DFT results

With PBE+D3(BJ), we obtain for the (10-10) surface of wurtzite HgTe (P63mc) (16.0 Å film) an IP of 4.8 eV. Experiment gives HgTe (F-43m) an ionisation energy of 5.5 eV (photoelectric threshold).
With PBE, we obtain for the (110) facet of Y2Sc2InN5 (I4/mmm) (d_slab = 9.5 Å) an IP of 3.5 eV.
Calculations on a 2D form of Bi2S3 (bismuth sulphide) (R-3m) (1 monolayer) with HSE06@PBE yield an IP of 6.8 eV.
Calculations on the (11-20) surface of GaAlO3 (R3c) (4.9 Å film) with PBE yield an IP of 6.8 eV.